Computed values

| Compound | Case | Functional | Remark | Result |
|---|---|---|---|---|
| one Br atom on free-standing graphene with a divacancy rebuilt as three pentagons and three heptagons | where it lands | r²SCAN+rVV10 | - | distance from the midplane of the sheet 2.29 Å; Br Bader charge -0.18 e; local magnetic moment of Br (PAW sphere) 0.00 μB; nearest-neighbour Br(guest)–C(sheet) separation 2.12 Å; maximum atomic displacement Δr_max within the membrane 0.30 Å; total spin moment M_s 0.00 μB |
| Mg adatom on a free-standing 1H-WSe2 monolayer with two neighbouring V_Se2 column vacancies, top and bottom Se missing in each | at its deepest site | r²SCAN+rVV10 | - | distance from the sheet's mid-plane 1.98 Å; Bader charge on the Mg atom 1.54 e; Hirshfeld spin moment of Mg 0.00 μB; total magnetization 0.0 μB; d_min(Mg–Se) 2.59 Å; d_min(Mg–W) 2.73 Å |
| isolated P atom on free-standing pristine single-layer 1H-WS2 | where it lands | r²SCAN+rVV10 | - | distance from the midplane of the sheet 3.56 Å; P Bader charge 0.30 e; local magnetic moment of P (PAW sphere) 0.36 μB; nearest-neighbour P(guest)–S(sheet) separation 2.02 Å; maximum atomic displacement Δr_max within the membrane 0.04 Å; total spin moment M_s 1 μB |
| one Nb atom on free-standing monolayer 1H-MoS2 with Nb in place of one Mo | where it lands | r²SCAN+rVV10 | this method missed its lab check | distance from the sheet's mid-plane 3.04 Å |
| one F atom on suspended monolayer hexagonal BN with a single B vacancy, its 3 rim atoms substituted with O | where it lands | r²SCAN+rVV10 | - | distance from the midplane of the sheet 1.79 Å; F Bader charge -0.84 e; local magnetic moment of F (PAW sphere) 0.03 μB; nearest-neighbour F(guest)–B(sheet) separation 1.42 Å; maximum atomic displacement Δr_max within the membrane 0.74 Å; total spin moment M_s 1 μB |
| one In adatom on freestanding perfect h-BN monolayer with the in-plane lattice expanded by 6% biaxially | where it lands | r²SCAN+rVV10 | this method missed its lab check | distance from the sheet's mid-plane 2.78 Å |